Ti2FeNiPt2Ga2 (P-4m2, No. 115) / DFT-r2SCAN / ρλ along the worst axis: 18.0 ×10⁻¹⁶ Ω m²
Ta4MoMn (P4/mmm, No. 123) / DFT-r2SCAN / ρλ along the worst axis: 18.8 ×10⁻¹⁶ Ω m²
Pt2CuSn4 (R-3m, No. 166) / DFT-r2SCAN / ρλ along the worst axis: 23.7 ×10⁻¹⁶ Ω m²
Sc5Au3 (P63/mcm, No. 193) / DFT-r2SCAN / ρλ along the worst axis: 25.1 ×10⁻¹⁶ Ω m²
MgGaBi2 (P4/mmm, No. 123) / r²SCAN+rVV10 / ρλ along the worst axis: 9.56 ×10⁻¹⁶ Ω m²
BiZn2IrO8 (Cmmm, No. 65) / DFT-r2SCAN / ρλ along the worst axis: 164 ×10⁻¹⁶ Ω m²
Nb6CS2 (P21/c, No. 14) / DFT-r2SCAN / ρλ along the worst axis: 28.9 ×10⁻¹⁶ Ω m²
Ti3Ru4Al (I4/mmm, No. 139) / DFT-r2SCAN / ρλ along the worst axis: 22.7 ×10⁻¹⁶ Ω m²
Ce2ScB6C3 (P6/mmm, No. 191) / DFT-r2SCAN / ρλ along the worst axis: 16.9 ×10⁻¹⁶ Ω m²
Sc2HfNi4Ge4 (Immm, No. 71) / DFT-r2SCAN / ρλ along the worst axis: 27.3 ×10⁻¹⁶ Ω m²
MnFe2Pd6 (C2/m, No. 12) / DFT-r2SCAN / ρλ along the worst axis: 16.5 ×10⁻¹⁶ Ω m² / spin polarization P of the electric current: 71 %
ScNbCoRu (P4mm) / DFT-r2SCAN / ρλ along the worst axis: 18.3 ×10⁻¹⁶ Ω m² / spin polarization P of the electric current: 32 %
Mg2Ag6In (P42/mnm, No. 136) / DFT-r2SCAN / ρλ along the worst axis: 12.6 ×10⁻¹⁶ Ω m²
La3Au2 (I4/mmm, No. 139) / DFT-r2SCAN / ρλ along the worst axis: 67.0 ×10⁻¹⁶ Ω m²
Mg2Pd5Si (Pbam) / DFT-r2SCAN / ρλ along the worst axis: 26.4 ×10⁻¹⁶ Ω m²
Sc2Fe2Co15 (R-3m, No. 166) / DFT-r2SCAN / ρλ along the worst axis: 14.7 ×10⁻¹⁶ Ω m² / spin polarization P of the electric current: 80 %